DFT results

At the r2SCAN+rVV10 level, RaErAgTe₃ [Cmcm, #63] shows an electron DOS mass mde of 0.58 m0, an effective density of states in the conduction band at 300 K of 1.1e+19 cm⁻³, an energy separation to the next conduction band of 0.29 eV, an effective hole mass of 0.44 m0, a valence band DOS mass of 0.49 m0 and a 300 K effective density of valence-band states NV of 8.5e+18 cm⁻³.
At the r²SCAN level, CsNbF₆ [R-3, #148] shows an electron DOS mass mde of 31 m0, an effective density of states in the conduction band at 300 K of 4.2e+21 cm⁻³, an energy separation to the next conduction band of 0.00 eV, an effective hole mass of 33 m0, a valence band DOS mass of 45 m0 and a 300 K effective density of valence-band states NV of 7.7e+21 cm⁻³.
At the r²SCAN level, MgCoIO6 [P312] shows an electron DOS mass mde of 3.3 m0, an effective density of states in the conduction band at 300 K of 1.5e+20 cm⁻³, an energy separation to the next conduction band of 0.32 eV, an effective hole mass of 4.4 m0, a valence band DOS mass of 7.7 m0 and a 300 K effective density of valence-band states NV of 5.3e+20 cm⁻³.
At the r²SCAN level, Rb₂SrZn₂O₄ [C2/m, #12] shows an electron DOS mass mde of 0.36 m0, an effective density of states in the conduction band at 300 K of 5.5e+18 cm⁻³, an energy separation to the next conduction band of 2.74 eV, an effective hole mass of 3.0 m0, a valence band DOS mass of 8.6 m0 and a 300 K effective density of valence-band states NV of 6.3e+20 cm⁻³.
At the r2SCAN+rVV10 level, NdErSe₃ [Cmcm, #63] shows an electron DOS mass mde of 0.60 m0, an effective density of states in the conduction band at 300 K of 1.2e+19 cm⁻³, an energy separation to the next conduction band of 0.71 eV, an effective hole mass of 0.60 m0, a valence band DOS mass of 0.70 m0 and a 300 K effective density of valence-band states NV of 1.5e+19 cm⁻³.
At the r²SCAN level, Ca₂Mn₂O₂SeS [Cm, #8] shows an electron DOS mass mde of 0.82 m0, an effective density of states in the conduction band at 300 K of 1.9e+19 cm⁻³, a ΔE to next CB (same spin) of 0.20 eV, an effective hole mass of 3.2 m0, a valence band DOS mass of 4.2 m0 and a 300 K effective density of valence-band states NV of 2.2e+20 cm⁻³.
According to r2SCAN+U, YMoO₃ [Pnma, #62] has an electron DOS mass mde of 1.2 m0, an effective density of states in the conduction band at 300 K of 3.2e+19 cm⁻³, a ΔE to next CB (same spin) of 0.35 eV, an effective hole mass of 4.1 m0, a valence band DOS mass of 5.6 m0 and a 300 K effective density of valence-band states NV of 3.3e+20 cm⁻³.
At the r²SCAN level, TlCaRhF₆ [Imma, #74] shows an electron DOS mass mde of 6.1 m0, an effective density of states in the conduction band at 300 K of 3.8e+20 cm⁻³, an energy separation to the next conduction band of 0.88 eV, an effective hole mass of 4.4 m0, a valence band DOS mass of 9.5 m0 and a 300 K effective density of valence-band states NV of 7.4e+20 cm⁻³.
According to r2SCAN+rVV10, Cd₂GeTe₄ [I-4, #82] has an electron DOS mass mde of 0.18 m0, an effective density of states in the conduction band at 300 K of 1.9e+18 cm⁻³, an energy separation to the next conduction band of 1.20 eV, an effective hole mass of 0.47 m0, a valence band DOS mass of 1.2 m0 and a 300 K effective density of valence-band states NV of 3.2e+19 cm⁻³.
At the r2SCAN+rVV10 level, Hg(PF₆)Br [P1, #1] shows an electron DOS mass mde of 0.69 m0, an effective density of states in the conduction band at 300 K of 1.4e+19 cm⁻³, an effective hole mass of 6.4 m0, a valence band DOS mass of 11 m0, a 300 K effective density of valence-band states NV of 9.2e+20 cm⁻³ and an energy spacing of the two uppermost valence bands of 0.45 eV.
According to r2SCAN+rVV10, K₂IF [P4/nmm, #129] has an electron DOS mass mde of 0.40 m0, an effective density of states in the conduction band at 300 K of 6.4e+18 cm⁻³, an energy separation to the next conduction band of 0.58 eV, an effective hole mass of 2.9 m0, a valence band DOS mass of 6.0 m0 and a 300 K effective density of valence-band states NV of 3.7e+20 cm⁻³.
At the r2SCAN+U level, CaAgCrCl₆ [P-31c, #163] shows an electron DOS mass mde of 3.3 m0, an effective density of states in the conduction band at 300 K of 1.5e+20 cm⁻³, a ΔE to next CB (same spin) of 0.03 eV, an absolute energy difference between the majority- and minority-spin conduction band edges of 1.32 eV, an effective hole mass of 2.3 m0 and a valence band DOS mass of 7.0 m0.
At the r²SCAN level, HfGe₂O₆ [C2/c, #15] shows an electron DOS mass mde of 0.57 m0, an effective density of states in the conduction band at 300 K of 1.1e+19 cm⁻³, an energy separation to the next conduction band of 1.57 eV, an effective hole mass of 3.6 m0, a valence band DOS mass of 5.3 m0 and a 300 K effective density of valence-band states NV of 3.1e+20 cm⁻³.
According to r²SCAN, NaMg₃(HAsO₄)₂(AsO₄) [C2/c, #15] has an electron DOS mass mde of 0.44 m0, an effective density of states in the conduction band at 300 K of 7.3e+18 cm⁻³, an energy separation to the next conduction band of 1.74 eV, an effective hole mass of 5.4 m0, a valence band DOS mass of 7.0 m0 and a 300 K effective density of valence-band states NV of 4.6e+20 cm⁻³.
At the r2SCAN+rVV10 level, Tl₂PdBr₃F [Amm2, #38] shows an electron DOS mass mde of 1.1 m0, an effective density of states in the conduction band at 300 K of 3e+19 cm⁻³, an energy separation to the next conduction band of 2.28 eV, an effective hole mass of 0.57 m0, a valence band DOS mass of 0.54 m0 and a 300 K effective density of valence-band states NV of 9.9e+18 cm⁻³.
According to r2SCAN+rVV10, Rb2SnI3Br [Immm] has an electron DOS mass mde of 0.91 m0, an effective density of states in the conduction band at 300 K of 2.2e+19 cm⁻³, an energy separation to the next conduction band of 0.17 eV, an effective hole mass of 0.13 m0, a valence band DOS mass of 0.53 m0 and a 300 K effective density of valence-band states NV of 9.6e+18 cm⁻³.
According to r²SCAN, Li₂HgInF₈ [I-4m2, #119] has an electron DOS mass mde of 19 m0, an effective density of states in the conduction band at 300 K of 2e+21 cm⁻³, a ΔE to next CB (same spin) of 4.08 eV, an effective hole mass of 4.1 m0, a valence band DOS mass of 9.0 m0 and a 300 K effective density of valence-band states NV of 6.8e+20 cm⁻³.
According to r2SCAN+U, PbCoPaO₅ [C2/c, #15] has an electron DOS mass mde of 23 m0, an effective density of states in the conduction band at 300 K of 2.8e+21 cm⁻³, a ΔE to next CB (same spin) of 0.45 eV, an effective hole mass of 3.7 m0, a valence band DOS mass of 4.3 m0 and a 300 K effective density of valence-band states NV of 2.2e+20 cm⁻³.
At the r²SCAN level, BaAmO3 [C2/c] shows an electron DOS mass mde of 3.5 m0, an effective density of states in the conduction band at 300 K of 1.7e+20 cm⁻³, a ΔE to next CB (same spin) of 0.15 eV, an effective hole mass of 3.9 m0, a valence band DOS mass of 13 m0 and a 300 K effective density of valence-band states NV of 1.2e+21 cm⁻³.
At the r²SCAN level, Na₂Rh₂GeS₆ [C2/m, #12] shows an electron DOS mass mde of 2.4 m0, an effective density of states in the conduction band at 300 K of 9.3e+19 cm⁻³, an energy separation to the next conduction band of 0.20 eV, an effective hole mass of 2.1 m0, a valence band DOS mass of 3.5 m0 and a 300 K effective density of valence-band states NV of 1.6e+20 cm⁻³.
According to r2SCAN+U, Fe2P2O7 [C2/m] has an electron DOS mass mde of 12 m0, an effective density of states in the conduction band at 300 K of 1.1e+21 cm⁻³, a ΔE to next CB (same spin) of 0.01 eV, an effective hole mass of 33 m0, a valence band DOS mass of 22 m0 and a 300 K effective density of valence-band states NV of 2.6e+21 cm⁻³.
At the r²SCAN level, BaNbO₂N [P4mm, #99] shows an electron DOS mass mde of 1.1 m0, an effective density of states in the conduction band at 300 K of 2.8e+19 cm⁻³, an energy separation to the next conduction band of 1.86 eV, an effective hole mass of 0.78 m0, a valence band DOS mass of 8.0 m0 and a 300 K effective density of valence-band states NV of 5.7e+20 cm⁻³.
At the r2SCAN+rVV10 level, C₂₀H₁₂CuN₂O₄ [C2/c, #15] shows an electron DOS mass mde of 15 m0, an effective density of states in the conduction band at 300 K of 1.4e+21 cm⁻³, a ΔE to next CB (same spin) of 0.00 eV, an absolute energy difference between the majority- and minority-spin conduction band edges of 0.13 eV, a valence band DOS mass of 13 m0 and a 300 K effective density of valence-band states NV of 1.2e+21 cm⁻³.
At the r2SCAN+rVV10 level, BaCuScTe2Se [Cmcm] shows an electron DOS mass mde of 0.58 m0, an effective density of states in the conduction band at 300 K of 1.1e+19 cm⁻³, an energy separation to the next conduction band of 0.32 eV, an effective hole mass of 0.46 m0, a valence band DOS mass of 0.52 m0 and a 300 K effective density of valence-band states NV of 9.3e+18 cm⁻³.
According to r²SCAN, K₃IO₅ [P4/nmm, #129] has an electron DOS mass mde of 0.74 m0, an effective density of states in the conduction band at 300 K of 1.6e+19 cm⁻³, an energy separation to the next conduction band of 0.44 eV, an effective hole mass of 4.9 m0, a valence band DOS mass of 6.3 m0 and a 300 K effective density of valence-band states NV of 3.9e+20 cm⁻³.
At the r²SCAN level, TlSrIO6 [P-31c] shows an electron DOS mass mde of 0.45 m0, an effective density of states in the conduction band at 300 K of 7.5e+18 cm⁻³, an energy separation to the next conduction band of 0.73 eV, an effective hole mass of 11 m0, a valence band DOS mass of 13 m0 and a 300 K effective density of valence-band states NV of 1.2e+21 cm⁻³.
At the r²SCAN level, KVOF4 [P21/c] shows an electron DOS mass mde of 45 m0, an effective density of states in the conduction band at 300 K of 7.7e+21 cm⁻³, an energy separation to the next conduction band of 0.00 eV, an effective hole mass of 11 m0, a valence band DOS mass of 14 m0 and a 300 K effective density of valence-band states NV of 1.3e+21 cm⁻³.
According to r2SCAN+rVV10, (CH₃NH₃)₂AgRuCl₆ [P-1, #2] has an electron DOS mass mde of 19 m0, an effective density of states in the conduction band at 300 K of 2.1e+21 cm⁻³, a ΔE to next CB (same spin) of 1.28 eV, an effective hole mass of 8.0 m0, a valence band DOS mass of 4.9 m0 and a 300 K effective density of valence-band states NV of 2.7e+20 cm⁻³.
According to r2SCAN+rVV10, Fr₂YbAgCl₆ [Fm-3m, #225] has an electron DOS mass mde of 5.6 m0, an effective density of states in the conduction band at 300 K of 3.3e+20 cm⁻³, a ΔE to next CB (same spin) of 4.11 eV, an effective hole mass of 1.1 m0, a valence band DOS mass of 5.8 m0 and a 300 K effective density of valence-band states NV of 3.5e+20 cm⁻³.
According to r²SCAN, BaTi2F10 [C2/c] has an electron DOS mass mde of 8.2 m0, an effective density of states in the conduction band at 300 K of 5.9e+20 cm⁻³, an energy separation to the next conduction band of 0.00 eV, an effective hole mass of 39 m0, a valence band DOS mass of 40 m0 and a 300 K effective density of valence-band states NV of 6.3e+21 cm⁻³.
According to r2SCAN+rVV10, K₂Ag₂BaCl₆ [C2/m, #12] has an electron DOS mass mde of 0.51 m0, an effective density of states in the conduction band at 300 K of 9.2e+18 cm⁻³, an energy separation to the next conduction band of 1.60 eV, an effective hole mass of 3.3 m0, a valence band DOS mass of 3.4 m0 and a 300 K effective density of valence-band states NV of 1.6e+20 cm⁻³.
At the r²SCAN level, CsAu(SO₄)₂ [P2₁/c, #14] shows an electron DOS mass mde of 14 m0, an effective density of states in the conduction band at 300 K of 1.4e+21 cm⁻³, an energy separation to the next conduction band of 0.00 eV, an effective hole mass of 9.8 m0, a valence band DOS mass of 7.6 m0 and a 300 K effective density of valence-band states NV of 5.2e+20 cm⁻³.